Computed values

Calculations on antifluorite Na2O(110) with a TiO2(112) [I41/amd] overlayer, lattice match 2 with r²SCAN+rVV10 with HSE06 band edges yield a valence band offset E_v(TiO2) − E_v(Na2O) of -1.24 eV and a conduction band offset E_c(TiO2) − E_c(Na2O) of -1.24 eV. With r²SCAN+rVV10, we obtain for chalcopyrite MgGeAs2(001) covered by tetragonal Pb2ZrTiO6(110) [perovskite (100)] a work of separation per unit area of 1.09 J m⁻², a shortest interfacial contact distance of 2.00 Å and a dipole potential step across the interface of -1.28 eV. With r²SCAN with HSE06 band edges, we obtain for the Li/AlSb(001) interface (remark: this method failed a lab check: a barrier's change between two contacts on one III–V crystal; this method failed a lab check: a barrier's change between two nitrides or other such compounds on Si or Ge) an n-type SBH of 0.105 eV and a p-type SBH of 1.47 eV. Calculations on monoclinic Sc2Si2O7(010) with a cubic InSb(110) overlayer with r²SCAN+rVV10 with HSE06 band edges yield a valence band offset E_v(InSb) − E_v(Sc2Si2O7) of 3.84 eV and a conduction band offset E_c(InSb) − E_c(Sc2Si2O7) of -2.46 eV. Calculations on B1 MgO(100) covered by cubic BaSnO3(100) with r²SCAN+rVV10 yield a work of separation per unit area of 2.42 J m⁻², a shortest interfacial contact distance of 2.11 Å and a dipole potential step across the interface of 0.515 eV. Calculations on tetragonal TeO2(100) covered by spinel MgSc2S4(100) with r²SCAN+rVV10 yield a work of separation per unit area of 1.18 J m⁻², a shortest interfacial contact distance of 1.96 Å and a dipole potential step across the interface of 1.58 eV. Calculations on Mo(110) on top of NaCl(110) with r²SCAN+rVV10 (remark: this method failed a lab check: a work of adhesion's change between two substrates) yield an interface separation energy of 0.650 J m⁻², a work of adhesion (limited to the metal's work of cohesion) of 0.646 J m⁻² and a Young–Dupré contact angle of 144 deg. Calculations on monoclinic Pt5Se4(001) covered by α-V3S(110) with r²SCAN+rVV10 yield a work of separation per unit area of 2.16 J m⁻², a shortest interfacial contact distance of 2.50 Å and a contact potential of -1.80 eV. With r²SCAN+rVV10, we obtain for R-3m RbLuS2(10-11) on P42/mnm SnO2(100) a work of separation per unit area of 0.660 J m⁻², a shortest interfacial contact distance of 2.24 Å and a dipole potential step across the interface of -2.17 eV. Calculations on zircon GdVO4(100) with an orthorhombic Y3TaO7(110) overlayer with r²SCAN+rVV10 with HSE06 band edges (remark: 4f levels left out) yield a valence band offset E_v(Y3TaO7) − E_v(GdVO4) of 0.626 eV and a conduction band offset E_c(Y3TaO7) − E_c(GdVO4) of 1.23 eV. Calculations on Fd-3m LiGa(100) on Fddd Ag2SO4(001) with r²SCAN+rVV10 yield a shortest interfacial contact distance of 1.83 Å and a dipole potential step across the interface of -1.16 eV. Calculations on orthorhombic Si2N2O(010) covered by body-centered cubic Na(110), lattice match 3 with r²SCAN+rVV10 (remark: this method failed a lab check: work of separation) yield a work of separation per unit area of 1.51 J m⁻². With r²SCAN+rVV10, we obtain for rhombohedral Bi2GeTe4(0001) covered by rhombohedral Sb2Te2Se(0001) a work of separation per unit area of 0.327 J m⁻², a shortest interfacial contact distance of 3.90 Å and a dipole potential step across the interface of 0.0222 eV. With r²SCAN+rVV10 with HSE06 band edges, we obtain for body-centered cubic Mo(100) on a tetragonal YPO4(110) substrate (remark: this method failed a lab check: a barrier's change between two metals on one substrate) an n-type SBH of 2.65 eV and a p-type SBH of 5.22 eV. Calculations on MoSSe monolayer (Se side down) supported on NiAl(110) with r²SCAN+rVV10 with HSE06 band edges (remark: this method failed a lab check: a barrier's change between two contacts, against spectra) yield an n-type SBH of 0.783 eV and a p-type SBH of 1.16 eV. With r²SCAN+rVV10, we obtain for monoclinic Ir4Si5(001) covered by tetragonal Sn(110), lattice match 2 a work of separation per unit area of 1.97 J m⁻², a shortest interfacial contact distance of 2.64 Å and a contact potential of -0.241 eV.